Simulation summary

| Formula | System | Theory | Remark | ⁷¹Ga QCC (C_Q) [MHz] | η (EFG) |
|---|---|---|---|---|---|
| InGaZnO4 in the amorphous phase | Ga atom (with a share of the trapped electrons; neighbours O at 1.84, 1.88 and 1.96 Å; nearest metal Zn at 2.66 Å; 1.52 Å from the defect) at an O vacancy (charge 0; the missing O was bonded to 1 In, 1 Ga and 2 Zn; nearest metals Ga at 1.5 Å, Zn at 1.7 Å, In at 2.3 Å, Zn at 2.6 Å and Zn at 3.3 Å) | LAK on r2SCAN geometries | such values missed their lab check; a learned potential made the glass | 16.9 | 0.17 |